{"formula": "AgAu2CdBa", "sg": "#22", "xc": "GGA-PBEsol", "theoretical band gap Eg [eV]": 0.00}